Calculated properties

We ran RPBE on r²SCAN geometries on Na solute in Ta₄N₅ (space group I4/m, tetragonal) (chemical potentials bounded by the elemental phases or spontaneous vacancy formation, competing compounds not considered) (remark: not checked against measurements; this route is in doubt) and found that its equilibrium activation energy of diffusion as an interstitial, from its most stable site (Ta-rich) is 5.22 eV and its equilibrium activation energy of diffusion as an interstitial, from its most stable site (N-rich) is 6.13 eV.

We ran optB86b-vdW on r²SCAN geometries on Zn solute in Ni₃Si (space group Pm3̄m, cubic) (chemical potentials bounded by the elemental phases or spontaneous vacancy formation, competing compounds not considered) (remark: not checked against measurements) and found that its equilibrium activation energy of diffusion as an interstitial, from its most stable site (Ni-rich) is 4.74 eV and its equilibrium activation energy of diffusion as an interstitial, from its most stable site (Si-rich) is 4.46 eV.

We ran optB86b-vdW on r²SCAN geometries on W solute in RuSi (space group Pm3̄m, cubic) (chemical potentials bounded by the elemental phases or spontaneous vacancy formation, competing compounds not considered) (remark: not checked against measurements) and found that its equilibrium activation energy of diffusion as an interstitial, from its most stable site (Ru-rich) is 8.33 eV and its equilibrium activation energy of diffusion as an interstitial, from its most stable site (Si-rich) is 8.93 eV.

We ran RPBE on r²SCAN geometries on Ir solute in Pd₂Si (space group P6̄2m, hexagonal) (chemical potentials bounded by the elemental phases or spontaneous vacancy formation, competing compounds not considered) (remark: not checked against measurements; this route is in doubt) and found that its equilibrium activation energy of diffusion as an interstitial, from its most stable site (Pd-rich) is 2.33 eV and its equilibrium activation energy of diffusion as an interstitial, from its most stable site (Si-rich) is 3.33 eV.

We ran RPBE on r²SCAN geometries on Si solute in VN (space group P6̄m2, hexagonal) (chemical potentials bounded by the elemental phases or spontaneous vacancy formation, competing compounds not considered) (remark: not checked against measurements) and found that its equilibrium activation energy of diffusion as an interstitial, from its most stable site (V-rich) is 6.40 eV and its equilibrium activation energy of diffusion as an interstitial, from its most stable site (N-rich) is 8.35 eV.

We ran PBEsol on r²SCAN geometries on Ta solute in V₂N (space group P3̄1m, trigonal) (chemical potentials bounded by the elemental phases or spontaneous vacancy formation, competing compounds not considered) (remark: not checked against measurements; this route is in doubt) and found that its equilibrium activation energy of diffusion as an interstitial, from its most stable site (V-rich) is 6.91 eV and its equilibrium activation energy of diffusion as an interstitial, from its most stable site (N-rich) is 8.60 eV.

We ran PBEsol on r²SCAN geometries on dissolved Nb in NiSi (space group Pnma) (rich limits set by the pure elements or spontaneous vacancies, ignoring other compounds) (remark: not checked against measurements; this route is in doubt) and found that its equilibrium activation energy of diffusion as an interstitial, from its most stable site (Ni-rich) is 4.13 eV and its equilibrium activation energy of diffusion as an interstitial, from its most stable site (Si-rich) is 4.13 eV.

We ran PBEsol on r²SCAN geometries on dissolved Ag in ZrB2 (space group P6/mmm) (rich limits set by the pure elements or spontaneous vacancies, ignoring other compounds) (remark: not checked against measurements; may not be converged with the cell's size; this route is in doubt) and found that its equilibrium activation energy of diffusion as an interstitial, from its most stable site (Zr-rich) is 9.52 eV and its equilibrium activation energy of diffusion as an interstitial, from its most stable site (B-rich) is 10.66 eV.

We ran DFT-r2SCAN on Sn solute in Mo₃Si (space group Pm3̄n, cubic) (chemical potentials bounded by the elemental phases or spontaneous vacancy formation, competing compounds not considered) (remark: not checked against measurements) and found that its equilibrium activation energy of diffusion as an interstitial, from its most stable site (Mo-rich) is 10.51 eV and its equilibrium activation energy of diffusion as an interstitial, from its most stable site (Si-rich) is 9.18 eV.

When Mg solute in ZrSi₂ (space group Cmcm, orthorhombic) (chemical potentials bounded by the elemental phases or spontaneous vacancy formation, competing compounds not considered) is calculated with optB86b-vdW on r²SCAN geometries (remark: not checked against measurements), the equilibrium activation energy of diffusion as an interstitial, from its most stable site (Zr-rich) is 4.87 eV and the equilibrium activation energy of diffusion as an interstitial, from its most stable site (Si-rich) is 3.87 eV.